Simulation summary

DFT (PBEsol) gives monoclinic ZrPdTe₄ in C2/m, No. 12 an average bond length from Pd to its 6 closest atoms of 2.761 Å and an average bond length from Zr to its 6 closest atoms of 2.859 Å.
DFT (PBE) gives monoclinic PdPtTe₄ in C2/m, No. 12 an average bond length from Pd to its 6 closest atoms of 2.740 Å and an average bond length from Pt to its 6 closest atoms of 2.721 Å.
DFT (PBEsol) predicts that orthorhombic Cu₅PdP₂As₂ in Fmm2, No. 42 has an average bond length from Pd to its 6 closest atoms of 2.515 Å.